Calculated properties

## TiGe2(111)/Cu(100) interface, fit 3
r2SCAN+rVV10 results
ideal work of separation: 2.71 J m-2
closest atomic contact across the interface: 2.33 Å
interfacial contact potential: -0.154 eV

## I4/mmm Ca2ZnN2(001) on P-421m AgYTe2(001)
r2SCAN+rVV10 results
ideal work of separation: 0.746 J m-2
closest atomic contact across the interface: 2.23 Å
interface dipole (ID): -2.45 eV